Simulation summary

the Fm-3m Au(100)/C2/m Sc2Si2O7(110) interface, lattice match 3 was studied in r²SCAN+rVV10, where its shortest interfacial contact distance equals 2.47 Å and its interfacial dipole equals 0.367 eV. Within r²SCAN+rVV10, Pmmn TaNi3(100) on P42/mnm MnF2(100) is found to have a shortest interfacial contact distance of 1.96 Å and an interfacial dipole of -0.597 eV. I4/mcm CuAl2(211) on Fm-3m LaN(100) was studied in r²SCAN+rVV10, where its shortest interfacial contact distance equals 1.86 Å and its interfacial dipole equals 1.91 eV. the I4/mcm Zr2Ni(110)/Fm-3m Be2C(111) interface was studied in r²SCAN+rVV10, where its shortest interfacial contact distance equals 2.42 Å and its interfacial dipole equals 0.203 eV. the I4/mmm WSi2(001)/Fm-3m NaF(100) interface, lattice match 2 was studied in r²SCAN+rVV10, where its shortest interfacial contact distance equals 1.74 Å and its interfacial dipole equals 2.55 eV. the Cmcm ScGe2(010)/I4/mmm Ba2SnO4(001) interface was studied in r²SCAN+rVV10, where its shortest interfacial contact distance equals 1.83 Å and its interfacial dipole equals 1.33 eV. P63/mmc C(0001) on I4/mmm Sr4P2O(001), fit 3 was studied in r²SCAN+rVV10, where its shortest interfacial contact distance equals 3.12 Å and its interfacial dipole equals 1.21 eV. Within r²SCAN+rVV10, the P6/mmm ScB2(10-11)/P63/mmc Al5C3N(0001) interface is found to have a shortest interfacial contact distance of 1.88 Å and an interfacial dipole of 0.938 eV. the Cmcm NiB(010)/P42/mnm GeO2(100) interface was studied in r²SCAN+rVV10, where its shortest interfacial contact distance equals 1.38 Å and its interfacial dipole equals -0.600 eV. the Fd-3m ZrMo2(110)/Pnna SnWO4(010) interface was studied in r²SCAN+rVV10, where its shortest interfacial contact distance equals 2.07 Å and its interfacial dipole equals 0.173 eV. Within r²SCAN+rVV10, the P6/mmm NdGa2(0001)/C2/m Lu2Si2O7(010) interface is found to have a shortest interfacial contact distance of 2.41 Å and an interfacial dipole of 2.56 eV. Within r²SCAN+rVV10, Pm-3m MgAu(110) on Cmcm NaAlF4(010) is found to have a shortest interfacial contact distance of 2.35 Å and an interfacial dipole of 1.79 eV. Within r²SCAN+rVV10, the P213 CoSi(100)/I-42d AgGaSe2(101) interface is found to have a shortest interfacial contact distance of 2.38 Å and an interfacial dipole of -0.188 eV. Within r²SCAN+rVV10, the Pnma CoB(110)/Pnma SrZrO3(010) interface is found to have a shortest interfacial contact distance of 1.42 Å and an interfacial dipole of 2.06 eV. Within r²SCAN+rVV10, Pm-3m LaPd3(100) on Pnma SrCaGe(001), fit 3 is found to have a shortest interfacial contact distance of 2.46 Å and an interfacial dipole of 2.31 eV. the Im-3m Ta(110)/R-3c AlF3(10-14) interface, lattice match 2 was studied in r²SCAN+rVV10, where its shortest interfacial contact distance equals 2.19 Å and its interfacial dipole equals -1.91 eV. the Pa-3 PdAs2(110)/P42/nmc HfO2(100) interface was studied in r²SCAN+rVV10, where its shortest interfacial contact distance equals 1.84 Å and its interfacial dipole equals 1.20 eV. the Im-3m Li(110)/F-43m ScPdSb(110) interface was studied in r²SCAN+rVV10, where its shortest interfacial contact distance equals 2.53 Å and its interfacial dipole equals -0.779 eV. Within r²SCAN+rVV10, the P-6m2 WC(10-10)/I4/mmm La2O2Te(103) interface is found to have a shortest interfacial contact distance of 1.43 Å and an interfacial dipole of 2.03 eV. Within r²SCAN+rVV10, the Cmcm NbB(111)/R3m InSe(0001) interface is found to have a shortest interfacial contact distance of 2.07 Å and an interfacial dipole of -0.914 eV. Within r²SCAN+rVV10, the Im-3m Ta(110)/P41212 SiO2(100) interface is found to have a shortest interfacial contact distance of 1.96 Å. Within r²SCAN+rVV10, P63/mmc Re(10-10) on P42/mnm GeO2(100) is found to have a shortest interfacial contact distance of 2.03 Å and an interfacial dipole of -0.743 eV. Within r²SCAN+rVV10, Fd-3m C(111) on C2/c ZnSiO3(100) is found to have a shortest interfacial contact distance of 1.42 Å. Fm-3m Ca(110) on Pbcm CaNb2O4(100) was studied in r²SCAN+rVV10, where its shortest interfacial contact distance equals 2.27 Å and its interfacial dipole equals -0.380 eV.